Calculated properties

Mo3Zn2N [P4132] | r²SCAN | mean on site force constant (Mo): 200 N/m | mean on site force constant (Zn): 134 N/m | mean on site force constant (N): 237 N/m